AcBiTe in No. 62
functional: r2SCAN
remark: the crystal is unstable
energy to give off solid Te: 1.57 eV per atom